First-principles data

HSE06 run on monoclinic hafnium dioxide(110) slab [P2_1/c], 3.6 Å slab finished: EA = 2.06 eV; vs lab value: HfO2 (phase not stated): electron affinity = 2.7 eV
r2SCAN run on tetragonal Zn2PAt(110) slab [I-42d], 8.5 Å slab finished: EA = 3.41 eV
HISS run on tetragonal MgTl2SiTe4(100) slab [I-42m], 16.7 Å slab finished: EA = 4.68 eV
r2SCAN+D3(BJ) run on WMoSe2Te2 [Cm], sheet, 1 layer finished: EA = 3.86 eV
r2SCAN+D3(BJ)-ATM run on YZnPS, Se atom occupying a S lattice site (SeS) in a sheet, 1 out of 8 finished: EA = 5.09 eV
r2SCAN run on rhombohedral RaSnF6(11-20) slab [R-3], 3.8 Å slab finished: EA = 2.95 eV
LAK run on Sb2SeTe2, neutral Te-on-Se antisite defect (TeSe) in a sheet, cell size N_atoms = 20 (remark: doubtful) finished: EA = 4.27 eV
MS1 run on tetragonal NaGaO2 (sodium metagallate) [I-42d], (110) slab, 5.5 Å slab finished: EA = 2.78 eV
HSE06 run on InAl3N4 [R3m], (11-20) surface, 6.4 Å film finished: EA = 3.48 eV
PBEsol run on tetragonal Hg3ZnTe4(100) slab [I-42m], 16.0 Å slab finished: EA = 4.35 eV
HSE06 run on tetragonal MgZn2SSe2(100) slab [I-4m2], 7.9 Å slab finished: EA = 3.35 eV
r2SCAN run on hexagonal CdO (cadmium(II) oxide) [P6_3/m], (0001) slab, 3.7 Å slab finished: EA = 4.31 eV
rVV10 run on ZrGeSSe3 [Cmc21], sheet, 2 layers finished: EA = 4.34 eV
HSE06 run on Ga3TeSeS, Al substituting for Ga (next to 1 Ga and 3 Se) in a sheet, 1 in 18 (remark: doubtful) finished: EA = 3.38 eV
mBEEF run on Hf3S5Te [P31m], sheet, 4 layers (remark: doubtful) finished: EA = 5.14 eV
HSE12 run on monoclinic Pb2SeTe(110) slab [P2/m], 3.8 Å slab finished: EA = 3.40 eV
r2SCAN+D3(BJ) run on trigonal NbCoTe2 [P3m1], atomically thin sheet, 1-layer slab (remark: doubtful) finished: EA = 4.47 eV
rev-vdW-DF2 run on trigonal Sc2S3 (scandium sesquisulfide) [P-3m1], atomically thin sheet, 2-layer slab finished: EA = 5.34 eV
LDA run on trigonal MgPb2S2Se(10-10) slab [P-3m1], 14.0 Å slab finished: EA = 4.34 eV
HSE06 run on BaNiO2, (100)-oriented slab, ≈14 Å thick, O → Se substitution at the outermost O sites (remark: doubtful) finished: EA = 4.06 eV
PBEsol run on Ba2YO3F [P4/nmm], (100) surface, 10.8 Å film finished: EA = 1.03 eV
HISS run on PdF4 (palladium(IV) fluoride), atomically thin sheet finished: EA = 9.90 eV
PBEsol+D3(BJ) run on orthorhombic CsH2I(100) slab [Pmmn], 10.8 Å slab finished: EA = 1.07 eV
r2SCAN run on trigonal CdGeTeO6(11-20) slab [P312], 7.6 Å slab finished: EA = 6.21 eV